At the r2SCAN level, PuRb<sub>2</sub>Cs<sub>3</sub>F<sub>9</sub> (P-3m1) shows a Pu-projected spin moment magnitude from a calculation with spin-orbit coupling of 3.34 μ_B and a net spin magnetisation including spin-orbit coupling of 3.84 μB per formula unit. At the r2SCAN+rVV10 level, C<sub>14</sub>H<sub>13</sub>Cl<sub>2</sub>NO<sub>4</sub> (P-1) shows a number of electrons in occupied 2p states per N atom of 3.8, a N 2p-band center vs. VBM (occupied states) of -3.98 eV, a number of electrons in occupied 3p states per Cl atom of 5.1 and a Cl 3p-band center vs. VBM (occupied states) of -2.84 eV. At the r2SCAN+U+rVV10 level, NiSO<sub>3</sub>·6H<sub>2</sub>O (R3) shows a magnetic moment of 0.1 μB/atom. At the r2SCAN level, Mg2Cu (Fddd) shows a colour parameter L* of 95, a colour parameter a* of -1, a CIELAB b* of 3 and a C* value in CIELAB color space of 4.